| crystal | system | functional | remark | result |
|---|---|---|---|---|
| amorphous 4:2:3 indium-gallium-zinc oxide | In atom (bonded to 5 O; 3.58 Å from the defect) at an O vacancy (charge 0; the missing O was bonded to 2 In and 2 Zn; nearest metals Zn at 1.8 Å, In at 1.9 Å, Zn at 2.1 Å, In at 2.4 Å and Ga at 3.4 Å) | r2SCAN meta-GGA | such values missed their lab check, which had only other elements; a learned potential made the glass | quadrupole coupling C_Q of ¹¹⁵In 160 MHz; field-gradient asymmetry η 0.78 |
| a-In-Ga-O (cation ratio In:Ga = 2:1) | defect-free | HSE06 on r2SCAN geometries | such values missed their lab check, which had only other elements; a learned potential made the glass | mean size of the quadrupole coupling C_Q of ¹¹⁵In (mean over 8 quenched samples) 214 MHz; mean size of the quadrupole coupling C_Q of ¹¹⁵In (lowest of 8 quenched samples) 200 MHz; mean size of the quadrupole coupling C_Q of ¹¹⁵In (highest of 8 quenched samples) 228 MHz; scatter (1σ) of the mean size of the quadrupole coupling C_Q of ¹¹⁵In (over 8 quenched samples) 10 MHz |